DFT results

hybrid DFT (HSE06) run on Mg7In (P-6m2, No. 187), Sn atom occupying a Mg lattice site (site 2 of 3), dopant: Sn, 4.76% finished: electronic DOS in a window of about ±0.4 eV centered on the Fermi energy = 0.369 states/eV per atom
PET-MAD-S 1.6 (machine-learned potential) run on Cs2GeF2Cl4 (I4/mmm, No. 139) finished: ΔE_f = -2.09 eV per atom
PBEsol+SOC run on CaMnIrGe2(1 0 0) (I-4m2, No. 119), 4.0 Å thick layer finished: magnetic moment per atom = 0.77 μ_B/atom
HSEsol run on FePt3Ga(0 1 0) (C2/c, No. 15), 14.5 Å thick layer (remark: doubtful: it includes the strain energy of another functional's geometry) finished: surface energy = 2.19 J/m²
DFT (PBEsol) run on RuTlF6 (R-3m), (11-20) surface, 3.8 Å film finished: ionization potential (IP) = 7.45 eV
GFN1-xTB (tight binding) run on Ti4C3S (P6_3/mmc, No. 194) finished: K_0 = 202 GPa
mBJ run on ZnTe, vanadium atom occupying a Zn lattice site, dopant: V, 25% finished: total spin magnetic moment of the cell = 3 μ_B, largest atomic spin magnetic moment = 2.462 μ_B
DFT (r2SCAN) run on CuTa2O6(1 0 0) (Imm2, No. 44), 11.3 Å thick layer finished: magnetic moment per atom = 0.11 μ_B/atom